Formula	System	Method	Remark	Result
α-cristobalite SiO2(101) with 4.9 Q³ silanols/nm²	C atom (in C6H17HfN2Se; bonded to 3 H and C; one of 2 alike) of the adsorbed product of the step O-Hf(NEtMe)3* + H2Se → O-Hf(NEtMe)2(SeH)* + HNEtMe (earlier: Hf(NEtMe)4 binds at O-H and loses NEtMe as HNEtMe), coverage = 0.61/nm2	r2SCAN ΔSCF on r2SCAN+rVV10 geometries	its lab check passed, but had no case like this; the product may have lower forms	C 1s BE (vs. E_vac of the adsorbate-free surface, one-point calibration to experiment) 289.69 eV
bare (110)-oriented molybdenum surface	C atom (bonded to 2 H, C and Al, and to Mo of the surface; one of 3 alike) of intact adsorbed AlEt3, coverage = 0.89/nm2	PBEsol ΔSCF on r2SCAN+rVV10 geometries	its lab check passed, but had no case like this; at best metastable, as a reacted form is lower	C 1s XPS peak position on a Fermi-referenced binding-energy scale calibrated with one measured line 283.68 eV
bare (0001)-oriented ruthenium surface	C atom (in C10H9Ru; bonded to H, 2 C and Ru; one of 7 alike) of the adsorbed product of the step RuCp2 → C10H9Ru* + H* (RuCp2 dissociates at a C-H bond of a ring), coverage = 0.99/nm2	RPBE ΔSCF on r2SCAN+rVV10 geometries	its lab check passed, but had no case like this; the product may have lower forms; the hole is probably overscreened in this small cell; a charge-transfer final state, so the main line may lie higher	C 1s XPS peak position on a Fermi-referenced binding-energy scale calibrated with one measured line 284.89 eV
hydroxylated α-Al2O3(0001), with 15.3 bridging OH per nm²	C atom (in C2H5Al; bonded to 2 H, C and Al) of the adsorbed product of the step O-H* + O-AlEt2* → (O)2AlEt* + C2H6 (earlier: AlEt3 monomer binds at O-H and loses Et as C2H6), coverage 0.73 per nm²	PBEsol ΔSCF on r2SCAN+rVV10 geometries	its lab check passed, but had no case like this; the product may have lower forms	C 1s BE (vs. E_vac of the adsorbate-free surface, one-point calibration to experiment) 288.23 eV
clean RuAl(110) surface	C atom (in CH3; bonded to 3 H, and to 2 Ru of the surface) of reacted SiMe3F (split into C2H6FSi (on Ru) and CH3 (on Ru)), coverage = 1.00/nm2	r2SCAN ΔSCF on r2SCAN+rVV10 geometries	its lab check passed, but had no case like this; other products may be lower	C 1s XPS peak position on a Fermi-referenced binding-energy scale calibrated with one measured line 283.84 eV
am-HfO2 with a surface OH concentration of 6.7 per nm²	C atom (bonded to H, C and N; 0.5 Å below the adsorbate-free surface's top heavy atom) of intact adsorbed imidazole, coverage = 0.84/nm2	r2SCAN ΔSCF on r2SCAN+rVV10 geometries	its lab check passed, but had no case like this; one small patch, and a learned potential made the glass	C 1s BE (vs. E_vac of the adsorbate-free surface, one-point calibration to experiment) 290.54 eV